Calculated properties

* trigonal Ru2Co (P-3m1): HSE electronic DOS in a window of about ±0.4 eV centered on the Fermi energy 0.544 states/eV per atom, spin polarisation in the vicinity of the Fermi level -4.23 %, max. atomic spin moment m_s 2.088 μB
* monoclinic La2Pt2Ge3 (P2_1/m), point defect As_Ge (3-fold site), 1 out of 12: SOGGA electronic DOS in a window of about ±0.4 eV centered on the Fermi energy 0.415 states/eV per atom
* tetragonal LaAu5Ga2Sn (P4/mmm): HSE12s electronic DOS in a window of about ±0.4 eV centered on the Fermi energy 0.337 states/eV per atom
* orthorhombic KAg3Cl6 (Cmmm): HLE17 electronic DOS in a window of about ±0.4 eV centered on the Fermi energy 0.414 states/eV per atom
* trigonal TiPtTe4 (P-3m1), point defect V_Ti⁰, cell size N_atoms = 24: r²SCAN+D3(BJ) electronic DOS in a window of about ±0.4 eV centered on the Fermi energy 0.393 states/eV per atom
* orthorhombic TiW4CN4 (Amm2), point defect V_C⁰, cell size N_atoms = 50: r²SCAN+SOC electronic DOS in a window of about ±0.4 eV centered on the Fermi energy 0.380 states/eV per atom
* trigonal Ba2Sr7 (P-3m1): HSE electronic DOS in a window of about ±0.4 eV centered on the Fermi energy 1.281 states/eV per atom
* TiVGe (P4/nmm): OFR2 electronic DOS in a window of about ±0.4 eV centered on the Fermi energy 0.606 states/eV per atom
* IrNiSi (P4/nmm), neutral Si-on-Ni antisite, 24-atom cell: BLYP electronic DOS in a window of about ±0.4 eV centered on the Fermi energy 0.582 states/eV per atom
* tetragonal Ru5Co3Ge2Si6 (P4mm), point defect Ni_Si (site 4 of 6), 8.33% Ni-doped: r²SCAN electronic DOS in a window of about ±0.4 eV centered on the Fermi energy 0.265 states/eV per atom, spin polarisation in the vicinity of the Fermi level -9.04 %, net spin magnetisation per cell 7.487 μB, max. atomic spin moment m_s 1.336 μB
* trigonal YNi3AuB (P-31m): r²SCAN+rVV10 electronic DOS in a window of about ±0.4 eV centered on the Fermi energy 0.432 states/eV per atom
* tetragonal Y3Pd2Ga (P4/mmm), point defect Zr_Y (8-fold site), 1 out of 12: GGA-PBEsol electronic DOS in a window of about ±0.4 eV centered on the Fermi energy 0.660 states/eV per atom
* hexagonal ScZn2 (P6_3/mmc): DFT-LDA electronic DOS in a window of about ±0.4 eV centered on the Fermi energy 0.875 states/eV per atom
* trigonal Nb2SSeTe2 (P3m1), point defect Se_Te⁰ (site 1 of 2), cell size N_atoms = 24: r²SCAN+D3(BJ) (remark: doubtful: the cells may differ in a second way, such as a distortion that only some of them made, so their differences needn't come from the stated change) electronic DOS in a window of about ±0.4 eV centered on the Fermi energy 0.596 states/eV per atom
* tetragonal HfNbTi3C5 (I4mm), point defect Zr_Hf, 1 out of 5: r²SCAN+rVV10 electronic DOS in a window of about ±0.4 eV centered on the Fermi energy 0.211 states/eV per atom
* Mo5Ru8Co (Cm): r²SCAN electronic DOS in a window of about ±0.4 eV centered on the Fermi energy 0.961 states/eV per atom
* tetragonal VW2B2 (P4/mbm): SOGGA11 electronic DOS in a window of about ±0.4 eV centered on the Fermi energy 0.459 states/eV per atom
* tetragonal CoAl4 (I4/mmm), point defect V_Al⁰ (13-fold site), cell size N_atoms = 25: GGA-PBEsol electronic DOS in a window of about ±0.4 eV centered on the Fermi energy 0.453 states/eV per atom
* tetragonal CaPd2GaGe (P4/nmm), point defect Ge_Pd⁰ (4-fold site), cell size N_atoms = 30: HSE electronic DOS in a window of about ±0.4 eV centered on the Fermi energy 0.395 states/eV per atom
* tetragonal AgFeRh4Al2 (P4/mmm): HSE electronic DOS in a window of about ±0.4 eV centered on the Fermi energy 0.253 states/eV per atom, spin polarisation in the vicinity of the Fermi level -27.73 %, max. atomic spin moment m_s 3.693 μB
* trigonal Ge2Si5C5 (P3m1), point defect Ga_Si (site 3 of 5), 1 out of 20: GFN1-xTB (tight binding) electronic DOS in a window of about ±0.4 eV centered on the Fermi energy 0.105 states/eV per atom
* monoclinic ordered Sn0.125Ge0.8125Si0.0625 (Cm), point defect Ge_i⁰, cell size N_atoms = 32: HSE electronic DOS in a window of about ±0.4 eV centered on the Fermi energy 0.077 states/eV per atom
* hexagonal V3C2Si (P6_3/mmc), point defect Al_Si, 1 out of 8: r²SCAN+SOC electronic DOS in a window of about ±0.4 eV centered on the Fermi energy 0.635 states/eV per atom
* Ti2WCuAl8 (Amm2): BEEF-vdW electronic DOS in a window of about ±0.4 eV centered on the Fermi energy 0.444 states/eV per atom